First-principles data

r2SCAN ΔSCF on r2SCAN+rVV10 geometries predicts that a surface Zr atom (bonded to 6 O and H; 1.3 Å below the adsorbate-free surface's top heavy atom) beside intact adsorbed SiH2Cl2 on hydroxylated monoclinic ZrO2 (-111) facet with 4.5 μ-OH groups per nm² (adsorbate coverage of 0.75 per nm²) (remark: its lab check passed, but had no case like this; its calibration, in a metal, may not carry over; at best metastable, as a reacted form is lower; a bond of the surface opens; less sure for a transition metal in a compound) has a Zr 3d5/2 BE (vs. E_vac of the adsorbate-free surface, one-point calibration to experiment) of 186.35 eV.